First-principles data

When Zn3Co2La4 (space group #10) is calculated with DFT (r2SCAN), the second-order elastic constant C44 is 30.3 GPa, the second-order elastic constant C55 is 19.3 GPa, the second-order elastic constant C66 is 24.0 GPa, the second-order elastic constant C15 is -1.3 GPa, the second-order elastic constant C25 is 1.6 GPa and the second-order elastic constant C35 is -3.8 GPa.